formula & symmetry & method & remark & result \\
\hline
Na$_2$NdP$_5$O$_{15}$ (001) surface & Cc, #9 & DFT (r2SCAN) & may be polar & surface energy 1.39 J m⁻² \\
Y$_3$Cu$_2$Ga$_7$ & Cmmm, #65 & r2SCAN, for the best-conducting or the mean polarisation & - & lowest plasmon energy (best-conducting or mean polarization) 14.17 eV \\
Sc$_{10}$Tl$_4$O$_3$ & I4/mmm, #139 & DFT (r2SCAN) & - & elastic shear modulus 54 GPa; Young's modulus E 136 GPa \\
Pm$_4$HgS$_2$ & R-3m, #166 & r2SCAN+rVV10 & - & crystallographic density D$_x$ 7.38 g/cm^3; energy relative to competing phases 102 meV atom⁻¹; DOS at the Fermi level 0.45 per eV per atom \\